Within CCSD(T)//ωB97X-D3(BJ), Si(OCH$_3$)$_3$(OH) + H$_2$O → Si(OCH$_3$)$_2$(OH)$_2$ + CH$_3$OH (gas-phase protonolysis) (remark: the same calculation in ωB97M-V missed its lab check on activation energies) is found to have an enthalpy of activation at 298 K (singlet pathway, from separated reactants) of 85.4 kJ mol⁻¹.

The etch step (*O)2Si(OH)2 + H2O(g) + H2O(g) → (*O)Si(OH)3 + *OH + H2O(g) (H2O breaking the Si-O back bond, with a second H2O as the proton's relay; once the site has reacted with 1 H2O) on (101) α-cristobalite SiO$_2$ bearing 4.9 NH$_2$ groups per nm² (1.63 nm² cell) was studied in transition-state theory on HSE06-D3(BJ)//r2SCAN+rVV10 with a ωB97M-V cluster correction (remark: r2SCAN+rVV10 missed its lab check on barriers; a higher saddle may lie on the way; a lower path may exist; the products lie above the transition state; the surface is metastable, as it has a lower form), where its log₁₀ of the surface reaction rate constant k (s⁻¹) from the adsorbed state at 25 °C equals -7.3, its log₁₀ of the surface reaction rate constant k (s⁻¹) from the adsorbed state at 250 °C equals 0.2 and its log₁₀ of the surface reaction rate constant k (s⁻¹) from the adsorbed state at 600 °C equals 4.1.

Within HSE06 on r2SCAN geometries, an H atom (neighbours Ga at 1.75 Å (which has 4 O), In at 1.98 Å (5 O); nearest O at 2.52 and 2.54 Å) at an O vacancy holding two H (charge +2; as one H on metal and a hydroxyl; the missing O was bonded to 1 In and 2 Ga; nearest metals Ga at 1.9 Å, In at 2.2 Å, Ga at 2.5 Å, Ga at 2.8 Å and Ga at 3.6 Å) in amorphous indium-gallium oxide (1:2 In:Ga) (remark: such values missed their lab check, which had only other elements; a learned potential made the glass) is found to have a ²H C_Q of 0.053 MHz and a η (EFG) of 0.27.

amorphous ZrSiO$_4$ with one added Ag atom (charge +2, mean over cells' lowest sites) was studied in r2SCAN (remark: this method missed its lab check; a learned potential made the glass), where its nearest-neighbour distance from Ag equals 2.17 angstrom.

gaseous CBr2 (name: dibromomethylene) was studied in G0W0@ωB97X-D3(BJ)//ωB97X-D3(BJ) (remark: not checked against measurements), where its negative of the energy of occupied level 8 relative to vacuum, counted from the highest, degenerate levels grouped equals 24.9 eV and its negative of the energy of occupied level 9 relative to vacuum, counted from the highest, degenerate levels grouped equals 26.9 eV.

(Ca, Zr) co-doped layered hexagonal AlN with 8.33% Ca and 8.33% Zr on the cation sites, layers held flat (clamped to the wurtzite phase's (0001) plane at +1% biaxial strain, one quasi-random Al40Ca4Zr4N48 cell) was studied in r2SCAN+rVV10, where its mean atomic charge of Al from Bader analysis equals 2.51 e, its mean atomic charge of Ca from Bader analysis equals 1.36 e, its mean atomic charge of Zr from Bader analysis equals 2.31 e and its mean atomic charge of N from Bader analysis equals -2.40 e.

An O atom (neighbours Ga at 1.83 Å (which has 4 O), Ga at 1.89 Å (5 O), Ga at 1.98 Å (5 O)) in amorphous gallium-zinc oxide (5:1 Ga:Zn) (defect-free, quenched sample 1, rearranged to a lower form, 1 eV broadening, energy scale calibrated to ZnO's measured peak) was studied in LAK with a full core hole on r2SCAN geometries (remark: such values missed their lab check; a learned potential made the glass), where its oxygen K-edge photoabsorption onset (defined by σ reaching 0.25 Mb) equals 533.04 eV, its spectral centroid E$_c$ of the oxygen K-edge absorption in the range 528 to 548 eV equals 538.90 eV, its O K-edge XANES peak energy (peak 1 of 2) equals 536.6 eV and its position of the 2nd of 2 oxygen K-edge absorption peaks equals 540.7 eV.

A C atom (in C9H24N3Zr; bonded to 3 H and N; one of 3 alike) of the adsorbed product of the step O-H* + Zr(NEtMe)4 → O-Zr(NEtMe)3* + HNEtMe on surface-hydroxylated (0001) α-Al$_2$O$_3$ (areal density of bridging OH = 15.3 nm⁻²) (coverage 0.73 per nm²) was studied in HSE06 ΔSCF on r2SCAN+rVV10 geometries (remark: its lab check passed, but had no case like this; the product may have lower forms), where its C 1s core ionization energy (relative to the vacuum level of the surface with no adsorbate, calibrated using one experimental peak) equals 289.36 eV.

Within HSE06 on r2SCAN geometries, an O atom (bonded to 1 In and 3 Zn; 3.11 Å from the defect) at an O vacancy holding one H (charge +1; as H on metal; the missing O was bonded to 3 Zn; nearest metals Zn at 1.7 Å, Zn at 1.8 Å, Zn at 2.7 Å, Zn at 2.9 Å and Zn at 3.2 Å) in amorphous In-Zn oxide (In:Zn = 1:2) (remark: such values missed their lab check; a learned potential made the glass) is found to have a ¹⁷O quadrupolar coupling constant C_Q of 1.37 MHz.

Within r2SCAN+rVV10, an O atom (bonded to S, and to Hf of the surface) of intact adsorbed SO2 on amorphous HfO$_2$ surface at a coverage of 6.7 OH per nm² (coverage 0.84 per nm²) (remark: one small patch, and a learned potential made the glass) is found to have a r(O-S) of 1.53 angstrom, an O–Hf bond length to the surface of 2.20 angstrom and a vertical distance above the highest heavy atom of the adsorbate-free surface of -1.1 angstrom.

H at an interstitial site in amorphous Sn-Zn oxide (Sn:Zn = 1:1 at. ratio) (mean over samples) was studied in r2SCAN + transition-state theory (remark: a learned potential made the glass; the activation energy is too high, to judge by measurements on In-Ga-Zn oxides), where its activation energy for defect diffusion (charge +1, 100–400 °C) equals 1.12 eV.

Within r2SCAN+rVV10, the reaction P-O + HCl → P-Cl + H-O of one molecule with one P-O bond in B/P co-doped amorphous silica (3 B and 2 P per 14 Si, Si$_{28}$B$_6$P$_4$O$_{75}$ supercell) (at one 1.57 Å bond picked for a low transition state, with the attacked P bonded to 4 O, and the leaving O to 1 P and 1 Si at an angle of 151° to the bond, in the product) (remark: the glass is a bond-switching model) is found to have a P(attacked)–O(leaving) distance of 3.09 angstrom, a distance between the attacked P and the Cl of the molecule of 1.98 angstrom, a d(Cl_molecule–H_transferred) of 4.31 angstrom and a distance between the leaving O and the transferred H of 0.98 angstrom.

the reaction Rh(EtCp)(chd)* → Rh(cyclo[C(CHCH3)CHCHCHCH])(chd)* + H* on Rh(111) precovered with 1.3 (EtCp) per nm² (1.57 nm² cell, chd: 1,3-cyclohexadiene) was studied in harmonic transition-state theory on optB88-vdW//rev-vdW-DF2 (remark: the same calculation in rev-vdW-DF2 missed its lab check on clean surfaces' barriers; any barrier to entering the layer is left out; may be too fast, as any rise to the separated fragments isn't counted), where its decadic logarithm of the reactive sticking coefficient at 300 °C in the absence of blocking by the layer equals 0.0.

atomic N adsorbed on GaN(0001), with three Cl for every four top Ga atoms (coverage 0.95 per nm²) was studied in r2SCAN+rVV10 (remark: the slab has an unscreened polarization field; at best metastable, as a reacted form is lower in r2SCAN+rVV10; a bond of the surface opens), where its surface preparation energy (distortion to the adsorption geometry) equals 3.21 eV, its interaction energy of the deformed adsorbate and surface equals -4.92 eV, its non-local dispersion part of the adsorption energy equals -0.11 eV, its zero-point vibrational energy difference upon adsorption equals 0.12 eV and its maximum adsorbate vibrational wavenumber (harmonic approximation) equals 1185 1/cm.

initially bare Ru(10-10), after adsorbing 13.1 Cl per nm² (0.92 nm² cell) was studied in r2SCAN+rVV10 (remark: a rebuilt layer, which a real surface needn't reach; r2SCAN+rVV10's magnetism here may be an artefact), where its number of severed backbonds in the slab cell equals 8.

Within BEEF-vdW on rescaled rev-vdW-DF2 geometries, Ir in place of one W atom 4.6 Å below the W(100) surface (remark: the same calculation in rev-vdW-DF2 missed its lab check on pure metals) is found to have a substitution energy of Ir for W relative to bulk Ir and bulk W of 0.52 eV.

Within LDA on rescaled PBEsol geometries, the [11$\bar{2}$]-oriented open step on the nitrogen-terminated (111) face of titanium nitride (TiN) in #225 (unreconstructed, one layer high, from the vicinal (243) surface with terraces 8.9 Å wide, lowest-energy edge termination in PBEsol at midway chemical potentials, whose least coordinated atom is N with 3 neighbours, with 1 fewer N atom per period than the crystal and its terraces would have) (remark: the same calculation in r2SCAN+rVV10 missed its lab check; the unreconstructed terrace may be unstable against steps) is found to have a step formation energy per period at chemical potentials midway between the elemental limits of -1804 meV, a ledge energy per unit length at the centre of the chemical potential window set by the pure elements of -352.3 meV/Å, a step energy per repeat unit under Ti-rich conditions (Δμ_Ti = 0 relative to elemental Ti) of -3982 meV and a step energy per repeat unit under N-rich conditions (Δμ_N = 0 relative to elemental N) of 374 meV.

a 5-layer stack of InSe in AbbA BccB CaaC BccB AbbA stacking (sites lettered from the bottom, anions in capitals) was studied in HSE06 on r2SCAN+rVV10 geometries (remark: not checked against measurements), where its zone-center conduction-band minimum (CBM) measured from the upper-surface vacuum level equals -4.456 eV, its share of the CBM partial charge density in layer 1 from the bottom equals 12 %, its share of the CBM partial charge density in layer 2 from the bottom equals 23 %, its share of the CBM partial charge density in layer 3 from the bottom equals 29 %, its share of the CBM partial charge density in layer 4 from the bottom equals 23 % and its share of the CBM partial charge density in layer 5 from the bottom equals 12 %.

Al substituting for Ru at the Σ7 (321)[-111] symmetric tilt grain boundary in CsCl-type RuAl (substituting for Ru 2.9 Å from the boundary plane, one antisite atom per 1.00 nm²) was studied in r2SCAN (remark: not checked against measurements), where its E$_{seg}$ relative to a substitutional site in bulk RuAl (negative if bound) equals 0.04 eV.

An Ag-on-Hf substitution in HZO (HfZrO$_4$) in #7 (net spin 1 μB at charge -2 and 0 μB at charge -3) was studied in r2SCAN (remark: such energies were too low in their lab check), where its E$_{em}$^vert (e⁻ capture, initial q = -2) equals 1.31 eV and its E$_{opt}$ (vertical), electron photoionization to the conduction band from charge -3 equals 3.14 eV.

Within r2SCAN, a Zn atom (neighbours O at 1.93, 1.93, 2.07 and 2.09 Å; nearest metal Zn at 2.71 Å; 3.06 Å from the defect) at interstitial H (charge +1; as a hydroxyl; nearest metals Zn at 2.5 Å, Ga at 2.7 Å, In at 2.8 Å, Zn at 3.0 Å and Zn at 3.1 Å) in amorphous 1:3:6 indium-gallium-zinc oxide (remark: such values missed their lab check; a learned potential made the glass) is found to have a QCC C_Q for Zn-67 of 35.8 MHz and a η (EFG) of 0.81.

Within G0W0@ωB97X-D3(BJ)//ωB97X-D3(BJ), gaseous SeO2(OH)2 (name: dihydroxodioxoselenium) is found to have a negative of the energy of occupied level 1 relative to vacuum, counted from the highest, degenerate levels grouped of 12.4 eV, a negative of the energy of occupied level 2 relative to vacuum, counted from the highest, degenerate levels grouped of 12.7 eV, a negative of the energy of occupied level 3 relative to vacuum, counted from the highest, degenerate levels grouped of 13.1 eV, a negative of the energy of occupied level 4 relative to vacuum, counted from the highest, degenerate levels grouped of 13.9 eV, a negative of the energy of occupied level 5 relative to vacuum, counted from the highest, degenerate levels grouped of 14.6 eV and a negative of the energy of occupied level 6 relative to vacuum, counted from the highest, degenerate levels grouped of 15.2 eV.

Cobalt impurity atoms dissolved in tantalum nitride (TaN) in #189 (rich limits set by the pure elements or spontaneous vacancies, ignoring other compounds) was studied in PBEsol on r2SCAN geometries (remark: not checked against measurements; may not be converged with the cell's size; this route is in doubt), where its equilibrium activation energy for diffusion by the interstitial mechanism, relative to its most stable site (Ta-rich limit) equals 3.86 eV and its equilibrium activation energy for diffusion by the interstitial mechanism, relative to its most stable site (N-rich limit) equals 6.55 eV.

the reaction SiBr2I2* → SiBrI2* + Br* on Mo/Si-terminated tetragonal MoSi2(110) was studied in harmonic transition-state theory on RPBE//rev-vdW-DF2 (remark: the barrier may be too low, as DFT didn't follow the whole path), where its log10 of the forward rate coefficient in s⁻¹ at 200 °C equals 10.0, its log10 of the forward rate coefficient in s⁻¹ at 300 °C equals 10.5, its log10 of the forward rate coefficient in s⁻¹ at 400 °C equals 10.8, its log10 k$_b$ (s⁻¹ per site, unit coverages) at 300 °C equals 3.0 and its log10 of the fraction of gas-phase collisions with the surface that lead to reaction at 300 °C equals 0.0.